formula & case & method & remark & polarisation switching barrier [meV per formula unit] \\
\hline
HfO2 (polar orthorhombic, No. 29) doped with Ca and Ta on 3.12% and 6.25% of the cation sites respectively & stress-free, one quasi-random Hf29Ta2CaO64 cell, lowest unconstrained path found for polarization reversal in 32 formula units & HSE06 on r2SCAN+rVV10 geometries & not checked against measurements & 66.6 \\